- VNi2Al (Fm-3m): SCAN+rVV10 density of states within about 0.2 eV of the Fermi energy 0.783 states/eV per atom, average Fermi velocity 2.681 10⁵ m/s
- NbWSSe₃ (P3m1), at 4 GPa: rVV10 density of states within about 0.2 eV of the Fermi energy 0.485 states/eV per atom
- Cs₂KAuF₆ (Fm3̄m), on the lattice of Cs2KCuF6: rev-vdW-DF2 (remark: doubtful: a missing or small moment may come from starting with too little spin, or none) density of states within about 0.2 eV of the Fermi energy 0.993 states/eV per atom
- CuAuSn (F4̄3m), on the lattice of CuInSn: r²SCAN+D3(BJ) density of states within about 0.2 eV of the Fermi energy 0.369 states/eV per atom, average Fermi velocity 11.53 10⁵ m/s
- ScTiZn (P4/nmm): DFT-PBEsol density of states within about 0.2 eV of the Fermi energy 0.922 states/eV per atom, Voigt–Reuss–Hill shear modulus 46.59 GPa, E_VRH 119.4 GPa, elastic stiffness constant C11 130.8 GPa, elastic stiffness constant C12 58.15 GPa, elastic stiffness constant C13 80.02 GPa
- BaAg₂Ge₃ (P6/mmm): optB88-vdW (remark: doubtful) density of states within about 0.2 eV of the Fermi energy 0.440 states/eV per atom
- B2 TiRu (Pm3̄m), -4.5% uniaxial strain along [111]: r²SCAN+SOC density of states within about 0.2 eV of the Fermi energy 0.228 states/eV per atom, average Fermi velocity 7.511 10⁵ m/s, energy difference ΔE with respect to the unstrained lattice 24.95 meV per atom, σ (uniaxial, tension positive) -12.82 GPa
- AuCoP (F4̄3m): DFT-PBEsol density of states within about 0.2 eV of the Fermi energy 0.638 states/eV per atom, average Fermi velocity 4.363 10⁵ m/s, spin polarisation of the electronic states near the Fermi level -10.73 %, Voigt–Reuss–Hill shear modulus 33.64 GPa, E_VRH 94.41 GPa, elastic stiffness constant C11 229.6 GPa
- BaPd2Au (R-3m): DFT (r2SCAN) density of states within about 0.2 eV of the Fermi energy 0.328 states/eV per atom, average Fermi velocity 8.547 10⁵ m/s, unscreened plasma energy averaged over polarisation directions 5.170 eV, ħω_p,ab 6.073 eV, Drude plasma frequency for light polarized along c 2.535 eV, mean ρ0 × λ over crystal directions 16.60 10⁻¹⁶ Ω m²
- h-TiAl₂, +2.25% shear strain between [100] and [001]: DFT (r2SCAN) density of states within about 0.2 eV of the Fermi energy 0.403 states/eV per atom, energy difference ΔE with respect to the unstrained lattice 2.586 meV per atom, shear stress 2.359 GPa
- MoRh₂ (Immm): hybrid DFT (HSE06) density of states within about 0.2 eV of the Fermi energy 0.688 states/eV per atom, average Fermi velocity 5.580 10⁵ m/s, Voigt–Reuss–Hill shear modulus 138.9 GPa, E_VRH 361.3 GPa, ν (Hill average) 0.300, longitudinal sound speed in the polycrystalline material 6.388 km s⁻¹
- AgGaSi₅ (P4/mmm), on the lattice of AgGaAl5: DFT (r2SCAN) density of states within about 0.2 eV of the Fermi energy 0.389 states/eV per atom
- TaW₃ (P4/mmm): HISS density of states within about 0.2 eV of the Fermi energy 0.267 states/eV per atom, average Fermi velocity 8.500 10⁵ m/s
- Ti₄CN₃ (P3̄m1): hybrid DFT (HSE06) density of states within about 0.2 eV of the Fermi energy 0.253 states/eV per atom
- LuGa₂Ge₂ (I4/mmm), on the lattice of LaGa2Ge2: DFT-PBEsol density of states within about 0.2 eV of the Fermi energy 0.395 states/eV per atom, unscreened plasma energy averaged over polarisation directions 7.226 eV, ħω_p,ab 8.309 eV, Drude plasma frequency for light polarized along c 4.309 eV, mean ρ0 × λ over crystal directions 10.38 10⁻¹⁶ Ω m², ρλ perpendicular to the c-axis 8.180 10⁻¹⁶ Ω m²
- BaMgCu (P4/nmm): DFT (LDA) density of states within about 0.2 eV of the Fermi energy 0.769 states/eV per atom